Simulation summary

| Formula | Space group | System | Theory | Remark | Upper cutoff frequency for 50% of the cumulative phonon thermal conductivity [THz] | MFP at the 50% point of the phonon thermal conductivity accumulation function [nm] |
|---|---|---|---|---|---|---|
| indium(III) arsenide (InAs) | - | tin substituting for arsenic (SnAs), charge state +1, 2 unpaired electrons, free-carrier scattering neglected, defect concentration 1 × 10²⁰ cm⁻³, T = 300 K, RTA | HSE06 (partly with r2SCAN force constants) + T-matrix and Boltzmann transport | the same calculation in r2SCAN missed its lab check on dopants that give free carriers; the defect's scattering is probably a little low; leaves out scattering by the defect's spin or reorientation; rough, as its electronic state depends on the k-points | 0.82 | 460 |
| zincblende GeSi | - | gold substituting for silicon (AuSi), modeled as ordered, q = +1 defects at 1E20/cm³, 300 K, single-mode relaxation-time approximation, no phonon scattering by electrons or holes | PBEsol (partly with r2SCAN force constants) + T-matrix and Boltzmann transport | the same calculation in r2SCAN missed its lab check on dopants that give free carriers; rough, as its electronic state depends on the k-points; the real, disordered material conducts heat much less well; the force constants are rough | 2.9 | 46 |
| zincblende boron monophosphide | #216 | molybdenum substituting for boron (MoB), 1 × 10²⁰ cm⁻³ neutral defects, each with 1 unpaired spin, at 300 K within the RTA | r2SCAN + T-matrix and Boltzmann transport | this method missed its lab check; leaves out scattering by the defect's spin or reorientation; rough, as its electronic state depends on the k-points | 5.3 | 93 |
| diamond-cubic Ge | - | Er on a lattice site, charge +1, Er relaxed off the site, no free-carrier scattering, 1e20 defects/cm³, 300 K, relaxation-time approximation | r2SCAN + T-matrix and Boltzmann transport | this method missed its lab check on dopants that give free carriers; rough, as its electronic state depends on the k-points; sensitive to a small gap between the defect's levels; its structure depends on the supercell's size | 0.85 | 570 |